Crystal, Symmetry, Case, Functional, Result
rhombohedral Li2Pd2In, No. 166, (0001) face, RPBE, adsorption energy of intact CO2 (RPBE) -0.88 eV
rhombohedral NaNiAsO4, No. 148, -, r2SCAN+U, cell volume per atom 13.4 Å³/atom
Zn4In3Ga3As6Te4, P1, -, r2SCAN+rVV10, theoretical band gap Eg 0.87 eV
orthorhombic Sc2TeSe2, No. 70, -, r2SCAN+rVV10, net spin moment 0.00 μB/atom